{"compound": "rhombohedral In₃AlO₆", "space_group": "R3", "system": "(112̄0) biaxial strain, ε = +1%", "method": "DFT-PBEsol", "electron effective mass [m_e]": 0.20}
{"compound": "BaPbO3", "space_group": "Imma", "method": "GLLB-SC", "electron effective mass [m_e]": 0.40}
{"compound": "orthorhombic Al₈AsPSb₆", "space_group": "Amm2", "system": "+3.6% shear deformation between [001] and [100]", "method": "mBJ", "electron effective mass [m_e]": 0.27}
{"compound": "tetragonal SrPbSn₂O₆", "space_group": "P4/mmm", "method": "DFT-PBEsol", "electron effective mass [m_e]": 0.21}
{"compound": "MgZnO2", "space_group": "R-3m", "system": "+0.75% biaxial strain in the (0001) plane", "method": "DFT-PBEsol", "electron effective mass [m_e]": 0.26}
{"compound": "Li2TaNbO6", "space_group": "C2", "method": "DFT-PBE", "remark": "doubtful", "electron effective mass [m_e]": 4.24}
{"compound": "orthorhombic Zn₃SSeTe", "space_group": "Imm2", "method": "TPSS", "electron effective mass [m_e]": 0.12}
{"compound": "monoclinic Pb₂OF₂", "space_group": "C2/m", "system": "constrained to the Sn₂OF₂ lattice", "method": "DFT-r2SCAN", "electron effective mass [m_e]": 0.53}
{"compound": "CdSnO2", "space_group": "P4/nmm", "system": "at 1 GPa", "method": "DFT (LDA)", "electron effective mass [m_e]": 0.61}
{"compound": "rhombohedral Li₂BiNbO₆", "space_group": "R3", "method": "RPBE", "electron effective mass [m_e]": 0.78}
{"compound": "orthorhombic cesium lead tribromide", "method": "DFT-r2SCAN", "electron effective mass [m_e]": 0.71}
{"compound": "tetragonal Pb₂HfZrO₆", "space_group": "P4/mmm", "method": "DFT-PBEsol", "remark": "doubtful", "electron effective mass [m_e]": 0.26}
{"compound": "trigonal Pb₆SeTe₅", "space_group": "P3̄m1", "system": "+1% uniaxial strain parallel to [112̄0]", "method": "DFT-r2SCAN", "electron effective mass [m_e]": 0.18}
{"compound": "orthorhombic Ga₅AlP₃As₃", "space_group": "Pmm2", "method": "revPBE", "remark": "doubtful", "electron effective mass [m_e]": 0.17}
{"compound": "orthorhombic CuAlSiO₄", "space_group": "I2₁2₁2₁", "system": "at a pressure of 3 GPa", "method": "DFT-PBEsol", "electron effective mass [m_e]": 0.46}
{"compound": "SiO2", "space_group": "Ima2", "system": "+1.5% biaxial strain in the (100) plane", "method": "DFT-PBE", "electron effective mass [m_e]": 1.83, "expt.": "SiO2 (amorphous): electron mass 0.5 m_e (film, tunnelling effective mass, thermally grown thin oxide, Fowler-Nordheim tunnelling)"}
{"compound": "WS2", "system": "sheet, -0.5% biaxial strain in its plane", "method": "DFT-PBEsol", "remark": "doubtful", "electron effective mass [m_e]": 0.67}
{"compound": "triclinic Ag₂MgHgAs₂S₆", "space_group": "P1", "method": "DFT-PBEsol", "electron effective mass [m_e]": 0.44}
{"compound": "monoclinic HfGeN₂", "space_group": "C2/m", "method": "DFT-PBE", "electron effective mass [m_e]": 0.58}
{"compound": "monoclinic Ge₂ZrTiO₈", "space_group": "P2", "method": "DFT-r2SCAN", "electron effective mass [m_e]": 1.79}
{"compound": "GaS", "space_group": "R-3m", "system": "-2.4% biaxial strain in the (0001) plane", "method": "DFT (LDA)", "electron effective mass [m_e]": 0.48}
{"compound": "hexagonal Al₂SeS", "space_group": "P6̄m2", "method": "DFT (LDA)", "electron effective mass [m_e]": 0.49}
{"compound": "ilmenite-type magnesium metagermanate", "system": "at a pressure of 2.5 GPa", "method": "DFT (LDA)", "electron effective mass [m_e]": 0.34}
{"compound": "trigonal Cd₂Zn₂S₃Se", "space_group": "P3m1", "method": "PBE+D3", "electron effective mass [m_e]": 0.13}